First-principles data

We ran r²SCAN on AgIn3Sn2 (Cmmm) and found that its permittivity at 633 nm (ε1) is -40 and its permittivity at 633 nm (ε2) is 23.